r²SCAN + one-dimensional multiphonon theory with HSE06 coupling gives a Pd_Hf center in monoclinic hafnium dioxide (net spin moment: 1 μB for charge -1, 0 μB for charge -2, metastable defect configuration for charge -1) (remark: a lower electronic state was found; the carrier changes its orbital on the way; the host also self-traps holes; from an extrapolated curve; other routes probably dominate; near or past the s-wave limit, so it only shows fast capture; depends on where the coupling is taken; such values missed their lab check badly, and real capture can be far faster) a direct multiphonon capture cross-section at 300 K (hole capture at charge -2) of 1.9e-13 cm².